{"formula": "trigonal GaAl5P6", "sg": "P3m1", "case": "neutral antisite aluminum on the phosphorus sublattice (Al_P) (site 5 of 6), 36-site supercell, all Δμ = 0 relative to the elemental phases", "xc": "DFT (PBE)", "remark": "doubtful: it includes the strain energy of another functional's geometry", "defect formation enthalpy ΔHf [eV]": 3.44}
{"formula": "infinite-layer CaCuO2", "case": "neutral copper vacancy defect (Vac_Cu), 32-site supercell, all Δμ = 0 relative to the elemental phases", "xc": "DFT (r2SCAN)", "remark": "doubtful", "defect formation enthalpy ΔHf [eV]": 1.47}